Computed values

formula & space group & system & functional & remark & result \\
\hline
LaAuSO2 & P21 & -3.6% biaxial strain in the (001) plane, other dimensions held & PBEsol & without LO-TO splitting & maximum zone-center phonon frequency (no LO-TO splitting) 578 cm^-1 \\
ZnNiFe$_{2}$N & P4/mmm & - & PBEsol & - & magnetization M 0.74 μ_B/atom \\
LaScSe2 & P4/mmm & - & PBEsol & without LO-TO splitting & maximum zone-center phonon frequency (no LO-TO splitting) 228 cm^-1 \\
MgHfZnGa & Pmmm & +2.25% biaxial strain in the (010) plane, other dimensions held & mBEEF & - & average DOS within approximately ±0.2 eV of the Fermi level 0.343 states/eV per atom; average electron speed at the Fermi level 6.349 10⁵ m/s; strain energy per atom 12.53 meV/atom; average in-plane normal stress (+ tensile, − compressive) 3.975 GPa \\